DFT results

When FeAgGa [P4/nmm, no. 129] is calculated with r2SCAN, the lightness in the CIE L*a*b* color space is 76, the a* (CIELAB colour) is 3, the CIELAB b* is 2 and the C* value in CIELAB color space is 3.
When CaP [P-6m2, no. 187] is calculated with r2SCAN, the shear modulus μ is 34.4 GPa, the E is 85.0 GPa, the Poisson's ratio is 0.23, the ρ_calc is 2.43 g/cm³, the K is 52.9 GPa and the A^U is 0.33.